First-principles data

- Sc3Se [I-4]: r²SCAN orbital-resolved DOS at EF for Sc 3d (eV⁻¹ per Sc atom) 0.98, orbital-resolved DOS at EF for Se 4p (eV⁻¹ per Se atom) 0.055
- C13H13N3O3 [P-1]: r2SCAN+rVV10 formation energy relative to the convex hull 325 meV per atom, crystal binding energy relative to isolated atoms 4.89 eV per atom, ρ_calc 1.49 g/cm^3
- Na3LiZr3Se8 [R-3m]: r2SCAN shifted to the HSE06 gap computed absorption onset energy minus bandgap 0.12 eV, photon energy at which the direct absorption coefficient reaches 10 μm⁻¹ 2.51 eV, direct-transition absorption coefficient α(589 nm) 6.0 per μm, limiting efficiency of a 0.5-micrometre-thick solar cell based on the direct absorption spectrum 29.2 %
- Ca5Pd4Au [P4/mmm]: r²SCAN E_form -0.70 eV per atom
- Zr6CuIn2 [P-62m]: r²SCAN unscreened plasma energy of the conduction electrons 3.62 eV, minimum unscreened plasma energy over polarizations 1.91 eV, first (lowest) plasmon energy 15.03 eV, plasmonic quality factor −ε1/ε2 at 633 nm 0.15, solar absorptance at zero transmittance 45 %, daylight transmission at 10 nm thickness 27 %
- RbBaPaO4 [I4mm]: r²SCAN ab-plane effective electron mass 28 m0
- Na3IrO4 [Cmmm]: r²SCAN average volume per atom 11.6 A^3/atom
- Y2Rh3Ir2B4 [Fmmm]: r²SCAN Rh–B nearest-neighbor distance 2.11 Å, Ir–B nearest-neighbor distance 2.21 Å, Y–B nearest-neighbor distance 2.98 Å